Computed values

Task: estimate the RPBE result for AlAs [F-43m] (under hydrostatic tension).
Answer: stress under hydrostatic tension at 12% mean linear strain 9.91 GPa, stress under hydrostatic tension at 14% mean linear strain 10.1 GPa, stress under hydrostatic tension at 16% mean linear strain 10.1 GPa, stress under hydrostatic tension at 18% mean linear strain 9.94 GPa and stress under hydrostatic tension at 20% mean linear strain 9.68 GPa